Calculations on the (1 1 0) surface of Pb3SSeTe (No. 11) (7.7 Å thick film) with sX-LDA yield a CBM depth below vacuum of 3.58 eV.
Calculations on Si substituting for P (site 1 of 4) in Al8P5Sb3 (Amm2) (1 in 20) with PET-MAD-S 1.6 (machine-learned potential) yield a ΔE_sub of 1.88 eV.
With MACE-MPA-0 (machine-learned potential), we obtain for Al2Co2Ni2CuAg (No. 65) a ΔE_mix vs. Pmmm AlCoNiCu and Pmmm AlCoNiAg of 6.691 meV/atom.
Calculations on ordered InSe0.5S0.5 (No. 31) with r2SCAN+D3(BJ) yield a formation energy per atom of -0.71 eV/atom.
With r2SCAN meta-GGA, we obtain for substitutional zirconium on the hafnium site (ZrHf) in Hf2InN (No. 194) (1 out of 16) a density of states within about 0.4 eV of the Fermi energy of 0.337 states/eV per atom.
With TM, we obtain for the neutral germanium vacancy (VGe) (next to 2 Ge and 2 Si) in GeSi2 (No. 11) (periodic cell with 48 atoms) a calculated energy separation between the highest filled and lowest empty states of 0.000 eV.
With DFT (PBEsol), we obtain for NiSnSb (No. 166) a formation energy per atom of -0.15 eV/atom.
Calculations on Pt3AuSb8 (R-3) with HSE06 hybrid DFT yield a calculated energy band gap of 0.00 eV.
With EV93, we obtain for the (0 1 0) surface of MgPt2Si2 (No. 12) (13.7 Å thick film) a density of states within about 0.2 eV of the Fermi energy of 0.323 states/eV per atom.
With r2SCAN meta-GGA, we obtain for Cu2MgSnSTe3 (No. 8) an atomic volume of 27.3 Å³/atom.
With PET-OMat-S (machine-learned potential), we obtain for Ag substituting for Au in TiCo4Au (F-43m) (1 in 4) a ΔE_sub of 0.62 eV.
With r2SCAN meta-GGA, we obtain for substitutional tin on the antimony site (SnSb) (site 1 of 3) in GaAl5As3Sb3 (No. 25) (1 out of 6) a cell parameter a of 4.161 Å, a b-axis length of 4.156 Å, a unit-cell parameter c of 18.02 Å, a doped-site bond distance d_avg, averaged over the 4 nearest neighbours of 2.647 Å and a lattice volume change on a per-atom basis of 0.113 %.
With r2SCAN+SOC, we obtain for NbAu4Ag (No. 123) (remark: doubtful: it includes the strain energy of another functional's geometry) a formation energy per atom of -0.12 eV/atom.
Calculations on substitutional zinc on the mercury site (ZnHg) (next to 4 Te) in ordered HgS0.25Te0.75 (No. 115) (1 out of 16) with Hartree-Fock yield a calculated widest DOS gap near the Fermi level E_F of 5.617 eV and a calculated energy separation between the highest filled and lowest empty states of 5.617 eV.
With DFT (PBEsol), we obtain for Ga6Al2P4SbAs3 (No. 8) a m_h* (harmonic average over directions) of 0.171 m0 and a ΔE_mix vs. Pm Ga3AlP2Sb2 and Pm Ga3AlP2As2 of 11.20 meV/atom.
Calculations on a neutral Hf interstitial in HfAuAl (F-43m) (48-atom cell, from the pure elements) with SevenNet-l3i5 (machine-learned potential) yield a defect formation enthalpy ΔH_f of 0.71 eV.
With r2SCAN meta-GGA, we obtain for substitutional chlorine on the selenium site (ClSe) in CuGa2AsSe2 (No. 119) (1 out of 10) a ΔE_sub of 0.93 eV.
Calculations on a neutral iron-on-nickel antisite (FeNi) in FeCo3Ni3 (No. 176) (periodic cell with 28 atoms) with HSE06 hybrid DFT (remark: doubtful: the cells may be in different spin or electronic states, so their differences needn't come from the stated change) yield a density of states within about 0.4 eV of the Fermi energy of 0.276 states/eV per atom, a spin polarisation of the electronic states near the Fermi level of -22.30 %, a total spin moment per cell of 45.43 μB and a maximum site-projected spin moment of 3.294 μB.
With DFT (PBEsol), we obtain for a neutral Sc vacancy in Mg2Sc3MnS8 (R-3m) (28-atom cell) a density of states within about 0.4 eV of the Fermi energy of 0.259 states/eV per atom, a spin polarisation of the electronic states near the Fermi level of 34.51 %, a total spin moment per cell of 5.021 μB and a maximum site-projected spin moment of 2.688 μB.
With PET-OMat-S (machine-learned potential), we obtain for substitutional iodine on the bromine site (IBr) (site 2 of 2) in CaHBr2 (No. 2) (1 out of 16) a ΔE_sub of 0.66 eV.
With rMS-RPBEl, we obtain for the (0 1 0) surface of LiVF4 (No. 65) (10.0 Å thick film) a magnetic moment per atom of 0.33 μB/atom.
With r2SCAN meta-GGA, we obtain for Mg4Pt5Al (No. 123) a formation energy per atom of -0.96 eV/atom.
Calculations on Au3SnBi3 (No. 148) with r2SCAN meta-GGA yield a calculated energy band gap of 0.00 eV.
With r2SCAN meta-GGA, we obtain for Mg4IrPtAl2 (No. 187) a density of states within about 0.4 eV of the Fermi energy of 0.440 states/eV per atom.
With HSE06 hybrid DFT, we obtain for a neutral Ag vacancy in Ni4AgIn (F-43m) (24-atom cell) (remark: not the ground state; doubtful) a density of states within about 0.4 eV of the Fermi energy of 0.663 states/eV per atom.
With HSE06 hybrid DFT, we obtain for substitutional europium on the barium site (EuBa) in KBa4Bi3O (No. 69) (1 out of 16) (remark: doubtful) a calculated widest DOS gap near the Fermi level E_F of 1.304 eV.
With DFT (PBEsol), we obtain for the neutral selenium vacancy (VSe) (site 2 of 3) in a sheet of HfSeTe (periodic cell with 27 atoms) (remark: doubtful) a WF of 4.55 eV.
Calculations on the (11-20) surface of YCuSe2 (No. 156) (4.0 Å thick film) with HSE06 hybrid DFT yield a calculated energy band gap of 2.87 eV.
With TPSSh, we obtain for ordered GaTe0.375Se0.625 (No. 6) a calculated widest DOS gap near the Fermi level E_F of 1.246 eV and a calculated energy separation between the highest filled and lowest empty states of 1.246 eV.
With PET-OMat-S (machine-learned potential), we obtain for the (1 0 1) surface of HfSb2 (No. 140) (9.0 Å thick film) a surface energy of 0.58 J m-2.
Calculations on Pb6Se5Te (No. 12) with HSE06 hybrid DFT yield a calculated widest DOS gap near the Fermi level E_F of 0.833 eV and a calculated energy separation between the highest filled and lowest empty states of 0.833 eV.
Calculations on the (11-20) surface of ZrNbRuC (No. 187) (7.8 Å thick film) with HSE12s yield a WF of 3.50 eV.